Simulation summary

the reaction RuO4* → RuO3* + O* on Al-terminated RuAl(100) was studied in harmonic transition-state theory on RPBE//rev-vdW-DF2 (remark: the surface itself rearranges; the barrier may be too low, as DFT didn't follow the whole path), where its log10 of the forward rate constant in s⁻¹ at 200 °C equals 5.7, its log10 of the forward rate constant in s⁻¹ at 300 °C equals 7.0 and its log10 of the forward rate constant in s⁻¹ at 400 °C equals 8.0.
Within HSE06 on r2SCAN geometries, an O atom (bonded to 1 In and 3 Zn at 1.92 to 2.38 Å) in reduced-density amorphous InGaZnO₄ (ρ = 5.24 g cm⁻³) (quenched structure 3, no defects) (remark: such values missed their lab check; a learned potential made the glass; the sign means little, as η is near 1) is found to have an electric quadrupole coupling constant C_Q of the O-17 nucleus of -4.25 MHz.
the gas-phase dissociative electron attachment e⁻ + HfBr4 → HfBr3⁻ + Br was studied in ωB97M-V//ωB97X-D3(BJ) (remark: not checked against measurements), where its thermochemical threshold at 0 K equals 3.05 eV.
a single gas-phase pair of neutral F and S atoms (Φ = V/V_C, with V_C the bare-nucleus Coulomb repulsion, lowest electronic state found) was studied in scalar-relativistic r2SCAN (remark: not checked against measurements), where its interatomic screening function at 0.35 Å separation equals 0.161, its interatomic screening function at 0.4 Å separation equals 0.132, its interatomic screening function at 0.45 Å separation equals 0.111, its interatomic screening function at 0.5 Å separation equals 0.0946, its interatomic screening function at 0.6 Å separation equals 0.0688 and its interatomic screening function at 0.7 Å separation equals 0.0447.
The reaction Ru(tmm)(CO)3 → Ru(tmm)(CO)2* + CO (Ru(tmm)(CO)3 = tricarbonyl(trimethylenemethane)ruthenium) at a full inhibitor layer of (3-aminopropyl)triethoxysilane (bound by APTES + H* → SiC7H18NO2* + C2H6O; 1.4 per nm²) on a-SiO₂ (4.1 OH/nm²) (1.45 nm² surface unit cell) was studied in optB88-vdW//r2SCAN+rVV10 (remark: not checked against measurements; from a constrained structure, not a true saddle; one patch of a glass that a learned potential made; the slab has a lower form), where its apparent activation energy relative to the separated reactants equals 1.35 eV, its activation barrier from the adsorbed state equals 2.17 eV and its ΔE_TS, inhibited minus uninhibited surface, each at its best site equals 0.64 eV.
Within harmonic transition-state theory on rev-vdW-DF2, the dissociation of adsorbed CH₃Cl into adsorbed CH₃ and Cl on W(110) (remark: this method missed its lab check on barriers; a structure isn't fully relaxed) is found to have a log10 of the forward rate constant in s⁻¹ at 200 °C of 10.2, a log10 of the forward rate constant in s⁻¹ at 300 °C of 10.8, a log10 of the forward rate constant in s⁻¹ at 400 °C of 11.1, a base-10 logarithm of the per-site reverse rate constant in s⁻¹ at 300 °C and unit coverages of -9.8 and a log10 of the reaction probability per gas-surface collision at 300 °C of 0.0.
Within r2SCAN ΔSCF on r2SCAN+rVV10 geometries, an N atom (bonded to 2 H, and to Ti of the surface) of intact adsorbed NH2 on clean (100) surface of TiN (coverage 0.86 × 10¹⁴ cm⁻²) (remark: not checked against measurements; the hole is probably overscreened in this small cell) is found to have a ΔBE(N 1s) vs. N bonded to 3 H in gas-phase NH₃, after adding the work function Φ of the adsorbate-free surface of -5.14 eV and a screening contribution to the N 1s binding energy shift with respect to N bound to 3 H in gaseous NH₃, with the work function of the adsorbate-free surface added of -4.00 eV.
MoOF adsorbed on Mo(110) precovered with 6.2 O per nm² (1.12 nm² cell) was studied in rev-vdW-DF2 (remark: the layer rearranges into a higher form than its reference, and a lower one may exist), where its adsorbate net charge from Bader charge analysis equals -0.71 e, its work function shift upon adsorption equals 0.37 eV and its largest harmonic frequency of the adsorbed species equals 641 cm-1.
Within DFT-LDA, wurtzite BeO with Mg on 25% of the cation sites (stress-free, one quasi-random Be36Mg12O48 cell, single domain) (remark: not checked against measurements) is found to have a 33 component of the piezoelectric stress tensor e of 1.43 C/m², a 31 component of the piezoelectric stress tensor e of -0.59 C/m², a 15 component of the piezoelectric stress tensor e of -0.27 C/m² and an effective thin-film piezoelectric coefficient e31,f of -1.15 C/m².
Within r2SCAN with HSE06 band edges, a Be_Hf center in m-HfO₂ (remark: the host's gap may be too narrow; the carriers probably lie mostly on the host's atoms) is found to have a (2+/+) thermodynamic transition level above the valence band edge of 0.78 eV and a (2+/+) thermodynamic transition level below the conduction band edge of 4.90 eV.
A Kᵢ center in tetragonal SnO (chemical potentials referenced to the elemental phases) was studied in r2SCAN+rVV10 with HSE06 band edges (remark: an unsure finite-size correction; a lower state may be missing; not converged with the cell's size; not checked against measurements), where its defect formation enthalpy with the Fermi energy at midgap equals 2.44 eV and its stable charge state q at midgap E_F equals 1 e.
(1-ethyl-1,4-cyclohexadiene)(ethylbenzene)ruthenium adsorbed on a full inhibitor layer of acetic acid (bound by AcOH + NH2* → C2H3O2* + NH3; 4.3 per nm²) on amorphous Si₃N₄ film surface with NH₂ and NH site densities of 4.3 and 4.3 nm⁻², respectively (supercell area 1.16 nm², p_gas = 10 Pa) was studied in transition-state theory on HSE06-D3(BJ)//r2SCAN+rVV10 (remark: not checked against measurements; crowded by its periodic images; one patch of a glass that a learned potential made; the slab has a lower form; with estimated vibrations), where its log10 of the equilibrium fractional coverage by the intact molecule at 250 °C, ignoring reactions equals -6.8.
the intermediate in the aqueous cleavage of the Si-Cl bond of SiH3-Cl by acid hydrolysis with H3O⁺ (3 further explicit waters, etchant at 1 mol/L, associative path; at this point: adduct) was studied in B3LYP-D4/C-PCM, where its length of the Si–Cl bond to the leaving group equals 2.265 Å, its Si–O distance to the incoming group equals 2.065 Å and its new bond–leaving group bond angle equals 178 degrees.
Within optB88-vdW//rev-vdW-DF2, the reaction MoCl2* → MoCl* + Cl* on Si-terminated hexagonal MoSi2(10-11) (remark: the same calculation in rev-vdW-DF2 missed its lab check; a bond is so stretched that an adsorbate may be little more than its pieces; the barrier may be too low, as DFT didn't follow the whole path; the barrier may be far too high, as the path may not begin at the reactant's lowest pose; the path may not begin at the reactant's pose) is found to have an E_a from the adsorbed reactant of 0.42 eV.
Ag solute atom at the Σ3 (112) symmetric tilt grain boundary about [11̄0] in fcc Cu (Cu-site substitution, d = 1.1 Å from the GB plane, GB area per solute 0.63 nm²) was studied in r2SCAN meta-GGA (remark: this method missed its lab check), where its impurity segregation energy with respect to the substitutional position in bulk Cu (negative = attractive) equals -0.02 eV.
Within r2SCAN+rVV10, atomic O adsorbed on bare tetragonal SrTiO3(001), TiO2-ended (coverage 0.83 per nm²) (remark: not checked against measurements; the real surface's reconstruction is left out) is found to have an adsorption energy E_ads (negative = exothermic) of -2.61 eV and an adsorption energy with respect to 1/2 O₂(g) of 0.22 eV.